Within PBEsol, neutral interstitial nitrogen in Cr2La2C3 (C2/m, no. 12) (supercell size: 28 atoms) is found to have a density of electronic states g(E) within roughly 0.4 eV on either side of the Fermi level of 0.687 states/eV per atom.
Within EV93, Ni2NbHfSi4 (P4mm, no. 99) is found to have a density of electronic states g(E) within roughly 0.4 eV on either side of the Fermi level of 0.549 states/eV per atom and a spin polarisation of the electronic states near the Fermi level of -5.83 %.
Within HSE06, Na substituting for Cr in TaCr2 (Fd-3m) (1 in 16) is found to have a density of electronic states g(E) within roughly 0.4 eV on either side of the Fermi level of 0.454 states/eV per atom.
Within MGGAC, zinc on the iron site in TlFe2Se2 (I4/mmm, no. 139) (substitution level 1/10) (remark: doubtful: the cells may differ in a second way, such as a distortion that only some of them made, so their differences needn't come from the stated change) is found to have a density of electronic states g(E) within roughly 0.4 eV on either side of the Fermi level of 0.240 states/eV per atom and a spin polarisation of the electronic states near the Fermi level of -99.30 %.
Within PBEsol, NbIr3 (Pm-3m) is found to have a density of electronic states g(E) within roughly 0.4 eV on either side of the Fermi level of 0.424 states/eV per atom.
Al2InP2Sb (P3m1, no. 156) was studied in SCAN (remark: doubtful: the average over energy may be far from the value at the Fermi level itself, and can even change the other way), where its density of electronic states g(E) within roughly 0.4 eV on either side of the Fermi level equals 0.119 states/eV per atom.
Within r²SCAN, AuCd-type PtNb is found to have a density of electronic states g(E) within roughly 0.4 eV on either side of the Fermi level of 0.790 states/eV per atom.
Within PBEsol, Mo2Zn9Al3 (P-3m1) is found to have a density of electronic states g(E) within roughly 0.4 eV on either side of the Fermi level of 0.272 states/eV per atom.